Computed values

Ga2AlN2As (space group Pm), neutral As interstitial, 24-atom cell
functional: DFT-r2SCAN
maximum host-atom displacement Δr_max: 1.792 Å

K2TeI4 (space group I4/mmm), neutral I vacancy, 28-atom cell
functional: DFT-r2SCAN
maximum host-atom displacement Δr_max: 0.277 Å

CaPt₆B₂ (space group P-31m), neutral Ca interstitial, 27-atom simulation cell
functional: DFT-r2SCAN
maximum host-atom displacement Δr_max: 0.518 Å

InGaAsSb (space group I2₁2₁2₁), neutral Sb interstitial, 32-atom simulation cell
functional: DFT-PBEsol
maximum host-atom displacement Δr_max: 1.538 Å

YNbSn (space group P4/nmm), neutral Y interstitial, 24-atom simulation cell
functional: DFT-r2SCAN
maximum host-atom displacement Δr_max: 0.344 Å

MoSiC₂ (space group R3m), neutral Si interstitial, 28-atom simulation cell
functional: DFT-r2SCAN
maximum host-atom displacement Δr_max: 0.318 Å

Ge₅Te₆ (space group C2/m), neutral interstitial H atom, 33-atom simulation cell
functional: rVV10
maximum host-atom displacement Δr_max: 0.573 Å

Cd4ZnS4Te (space group Imm2), neutral Cd interstitial, 30-atom cell
functional: DFT-r2SCAN
maximum host-atom displacement Δr_max: 0.192 Å

La₃PSe₂ (space group C2/m), neutral P interstitial, 36-atom simulation cell
functional: DFT-r2SCAN
maximum host-atom displacement Δr_max: 0.291 Å

Li₂PdSb (space group F-43m), neutral vacancy on the Li sublattice (next to 4 Li and 4 Pd), 32-atom simulation cell
functional: DFT-r2SCAN
remark: doubtful
maximum host-atom displacement Δr_max: 0.278 Å

HfZr4C5 (space group I4/mmm), neutral C interstitial, 50-atom cell
functional: DFT-PBEsol
maximum host-atom displacement Δr_max: 0.349 Å

SrPtGa (space group P-6m2), neutral interstitial C atom, 24-atom simulation cell
functional: DFT-r2SCAN
maximum host-atom displacement Δr_max: 0.367 Å

Ta2MoAlN2 (space group P4/nmm), neutral Al vacancy, 48-atom cell
functional: DFT-r2SCAN
maximum host-atom displacement Δr_max: 0.261 Å

CaSn₂Sb (space group P4/mmm), neutral Sn interstitial, 32-atom simulation cell
functional: DFT-r2SCAN
maximum host-atom displacement Δr_max: 1.514 Å

LaYSc₆ (space group P-6m2), neutral Y interstitial, 24-atom simulation cell
functional: DFT-r2SCAN
maximum host-atom displacement Δr_max: 3.193 Å

ordered In₀.₅Ga₀.₅S (space group I4/mcm), neutral S interstitial, 32-atom simulation cell
functional: DFT-r2SCAN
maximum host-atom displacement Δr_max: 0.991 Å

La₃Ni₂N₃P₂ (space group I4/mmm), neutral N interstitial, 50-atom simulation cell
functional: DFT-r2SCAN
maximum host-atom displacement Δr_max: 0.648 Å

SrGa₆ (space group P4/mmm), neutral Sr interstitial, 28-atom simulation cell
functional: DFT-r2SCAN
maximum host-atom displacement Δr_max: 0.266 Å

AlVO₄ (space group Pnc2), neutral vacancy on the O sublattice (next to 1 Al and 1 V), 24-atom simulation cell
functional: DFT-HSE06
maximum host-atom displacement Δr_max: 0.328 Å

Ba₈ZnGa₂ (space group P-1), neutral Ga interstitial, 33-atom simulation cell
functional: DFT-r2SCAN
maximum host-atom displacement Δr_max: 0.633 Å

MnPd₁₄Ga (space group P4/mmm), neutral interstitial N atom, 32-atom simulation cell
functional: DFT-r2SCAN
maximum host-atom displacement Δr_max: 0.108 Å

Hf₃Si₃N₈ (space group C2), neutral vacancy on the N sublattice (site 3 of 4), 28-atom simulation cell
functional: DFT-r2SCAN
maximum host-atom displacement Δr_max: 0.223 Å

Ga₃P₂As (space group P3m1), neutral Ga interstitial, 48-atom simulation cell
functional: DFT-r2SCAN
maximum host-atom displacement Δr_max: 0.210 Å

ScSi2NbO8 (space group I-4), neutral F interstitial, 48-atom cell
functional: DFT-r2SCAN
maximum host-atom displacement Δr_max: 1.030 Å

gamma-CaSO₄ (space group P6₄22), neutral vacancy on the S sublattice, 54-atom simulation cell
functional: DFT-HSE06
maximum host-atom displacement Δr_max: 1.147 Å

YMnCrSi₂ (space group I-4m2), neutral interstitial C atom, 25-atom simulation cell
functional: DFT-r2SCAN
maximum host-atom displacement Δr_max: 0.125 Å

La₃MoO₆ (space group R-3), neutral interstitial Cu atom, 40-atom simulation cell
functional: DFT-HSE06
remark: not the ground state
maximum host-atom displacement Δr_max: 0.342 Å

TiHf₅C₅N (space group P2/m), neutral C interstitial, 24-atom simulation cell
functional: DFT-r2SCAN
maximum host-atom displacement Δr_max: 0.325 Å

Mn₂NiGe (space group P4/mmm), neutral interstitial H atom, 32-atom simulation cell
functional: DFT-r2SCAN
maximum host-atom displacement Δr_max: 0.049 Å

TlGeSbBr₆ (space group P312), neutral interstitial O atom, 27-atom simulation cell
functional: DFT-PBEsol
maximum host-atom displacement Δr_max: 1.502 Å

CdZn₆Se₇ (space group R3m), neutral interstitial O atom, 42-atom simulation cell
functional: DFT-r2SCAN
maximum host-atom displacement Δr_max: 0.493 Å

CrZnSF₅ (space group P1), neutral vacancy on the F sublattice (site 8 of 10), 32-atom simulation cell
functional: DFT-HSE06
maximum host-atom displacement Δr_max: 2.421 Å